Task: estimate the LDA result for PbAt2 [P63mc].
Answer: electron effective mass m* 0.19 m_0

Task: estimate the LDA result for ScZn2Ga [P4/mmm].
Answer: density of electronic states g(E) within roughly 0.4 eV on either side of the Fermi level 0.557 states/eV per atom

Q: What does PET-OMat-S (machine-learned potential) give for the (0001) surface of Pd2Sn3 [P63/mmc] (13.0 Å film)?
A: The specific surface energy is 0.6 J m⁻².

Task: estimate the r2SCAN+rVV10 result for a sheet of MgSn2O3 [Pmmn] (2 layers).
Answer: IP 4.6 eV